Simulation summary

PET-OMAD-S (machine-learned potential) run on TiZrHfN₃ (P3m1, No. 156), neutral Zr monovacancy, 24-atom supercell, elemental reference states finished: formation energy = 3.14 eV
PBE+D4 run on Zn₃Cd₂MgO₆ (P3m1, No. 156), neutral Zn self-interstitial, 36-atom supercell, elemental reference states (remark: doubtful: it includes the strain energy of another functional's geometry) finished: formation energy = 1.47 eV
PET-MAD-S 1.6 (machine-learned potential) run on Al₃Pt₂ (P-3m1, No. 164), neutral Pt monovacancy, Al-rich environment, 30 atoms per supercell finished: formation energy = 0.56 eV
DFT (PBE) run on ScGaAl2N4 (P3m1), neutral N vacancy (next to 3 Ga and 1 Sc), 32-atom cell, from the pure elements (remark: doubtful: it includes the strain energy of another functional's geometry) finished: formation energy = 2.49 eV
SevenNet-l3i5 (machine-learned potential) run on Ta₂LiNaO₆ (R3, No. 146), neutral antisite Ta on the Li sublattice, 40-atom supercell, elemental reference states finished: formation energy = 3.75 eV
DFT (LDA) run on GeSi₃ (Amm2, No. 38), neutral Ge self-interstitial, 32-atom supercell at +0.75% equibiaxial strain parallel to (11-20), Ge-rich growth conditions (remark: doubtful: it includes the strain energy of another functional's geometry) finished: formation energy = 2.97 eV
DFT (PBE) run on CuPt-ordered GaInSb₂ (R3m, No. 160), neutral Ga monovacancy, 28-atom supercell, elemental reference states finished: formation energy = 2.34 eV
SevenNet-0+D3(BJ) (machine-learned potential) run on SiGe (Cm, No. 8), neutral antisite Ge on the Si sublattice (next to 3 Ge and 1 Si), -2% equibiaxial strain in (11-20) ∥ cubic {110}, supercell size: 32 atoms, μ at the Ge-rich limit finished: formation energy = -0.02 eV
rSCAN run on 2H-niobium disulfide (P6₃/mmc, No. 194), neutral B interstitial, Nb-rich environment, 24 atoms per supercell (remark: doubtful: it includes the strain energy of another functional's geometry) finished: formation energy = -0.35 eV
DFT (PBEsol) run on zinc-blende ScN (F-43m), neutral Sc vacancy, 32-atom cell, N-rich finished: formation energy = 6.49 eV
MACE-MPA-0 (machine-learned potential) run on GaAl₆BP₈ (I-4m2, No. 119), neutral antisite B on the P sublattice (next to 3 Al and 1 Ga), 32-atom supercell, elemental reference states finished: formation energy = 2.49 eV
DFT (r2SCAN) run on ZrSi2N4 (Pm), neutral N vacancy (site 8 of 8), 28-atom cell, from the pure elements (remark: doubtful: it includes the strain energy of another functional's geometry) finished: formation energy = 3.77 eV
DFT (PBE) run on SnSi₅C₆ (P3m1, No. 156), neutral antisite Sn on the Si sublattice (site 4 of 5), 48-atom supercell, elemental reference states finished: formation energy = 2.63 eV
DFT (PBEsol) run on Li4Au2SiSn (R3m), neutral Au vacancy (11-fold site), 32-atom cell, from the pure elements finished: formation energy = 1.79 eV
PBE+D3(BJ) run on Mo₃WSe₃S₃Te₂ (Pm, No. 6), neutral antisite S on the Se sublattice (site 3 of 3), 24-atom supercell, elemental reference states finished: formation energy = -0.39 eV
DFT (r2SCAN) run on sphalerite-type cadmium telluride, neutral Te monovacancy, Te-rich environment, 32 atoms per supercell (remark: doubtful) finished: formation energy = 2.85 eV
PET-OMAD-S (machine-learned potential) run on NbTa₂HfC₃ (R3m, No. 160), neutral Hf monovacancy, 28-atom supercell, elemental reference states finished: formation energy = 6.25 eV
PET-OMAD-S (machine-learned potential) run on SrZrAs2 (R-3m), neutral Zr vacancy, 28-atom cell, from the pure elements finished: formation energy = 6.23 eV
MACE-MPA-0 (machine-learned potential) run on SnGeO₄ (Cmmm, No. 65), neutral antisite Ge on the Sn sublattice, 24-atom supercell, elemental reference states finished: formation energy = 0.25 eV
PET-OMAD-S (machine-learned potential) run on Sc₅YN₆ (P-3m1, No. 164), neutral H interstitial, 36-atom supercell, elemental reference states finished: formation energy = 0.60 eV
PET-MAD-S 1.6 (machine-learned potential) run on B1 zirconium nitride, neutral N self-interstitial, Zr-rich environment, 32 atoms per supercell finished: formation energy = 6.95 eV
DFT (PBEsol) run on CoNiSi4 (R-3m), neutral Co vacancy, 24-atom cell, from the pure elements finished: formation energy = 3.14 eV
MS2 run on GaInTe₂ (R-3m, No. 166), neutral In monovacancy, 28-atom supercell, elemental reference states (remark: doubtful: it includes the strain energy of another functional's geometry) finished: formation energy = 0.59 eV
optB86b-vdW run on SnSi2CGe2 (P3m1), neutral Sn vacancy, 24-atom cell, from the pure elements (remark: doubtful: it includes the strain energy of another functional's geometry) finished: formation energy = 3.74 eV
SevenNet-0+D3(BJ) (machine-learned potential) run on Ga₂InAlP₃As (Pm, No. 6), neutral Ga monovacancy (next to 4 P), 32-atom supercell, elemental reference states finished: formation energy = 2.76 eV
rev-vdW-DF2 run on W2Mo2S7Se (P3m1), neutral S vacancy (site 2 of 7), 36-atom cell, from the pure elements finished: formation energy = 3.23 eV
WC run on PdInSn (P3m1), neutral Sn vacancy, 27-atom cell, from the pure elements (remark: doubtful: it includes the strain energy of another functional's geometry) finished: formation energy = 0.70 eV
PBE+D3(BJ) run on Al₂ZnSiO₆ (P-3m1, No. 164), neutral Zn monovacancy, 40-atom supercell, elemental reference states finished: formation energy = 5.45 eV
DFT (PBE) run on Ni₃Co₄VSi₄ (Pm, No. 6), neutral antisite Si on the Ni sublattice (site 3 of 3), 24-atom supercell, elemental reference states (remark: doubtful: it includes the strain energy of another functional's geometry) finished: formation energy = 0.57 eV
DFT (PBE) run on Ca₂Sr₂Sb₂O (Imm2, No. 44), neutral O monovacancy, 35-atom supercell, elemental reference states (remark: doubtful: it includes the strain energy of another functional's geometry) finished: formation energy = 6.40 eV
DFT (PBE) run on spinel MnSc₂Se₄, neutral Sc monovacancy, 28-atom supercell, elemental reference states finished: formation energy = 6.05 eV
DFT (LDA) run on chalcopyrite BeSiAs₂ (I-42d, No. 122), neutral antisite Si on the Be sublattice, 32-atom supercell, elemental reference states (remark: doubtful: it includes the strain energy of another functional's geometry) finished: formation energy = 2.12 eV